Calculated properties

Within TASK, a single germanium vacancy near the boundary between SiO₂ and (001) Si₀.₅Ge₀.₅ pseudomorphically strained to silicon (4.9 Å into the Si0.5Ge0.5 from interface 1, at a site bonded to 2 Ge + 2 Si) (remark: one site in one model; one charge is only metastable; the same calculation in HSE06 missed its lab check) is found to have a +1/0 CTL relative to the Si₀.₅Ge₀.₅ VBM of -0.60 eV and a 0/-1 CTL relative to the Si₀.₅Ge₀.₅ VBM of -0.06 eV.